Calculated properties

Within HSE06+MBD-FI, HfSeI (Pmmn) (scheme: MBD-FI, parts: layers) is found to have an exfoliation energy E_exf from HSE06 with the MBD-FI dispersion correction of 15.1 meV/Å².
Within HSE06+MBD-FI, ZrSiTe (P4/nmm) (scheme: MBD-FI, parts: layers) is found to have an exfoliation energy E_exf from HSE06 with the MBD-FI dispersion correction of 30.1 meV/Å².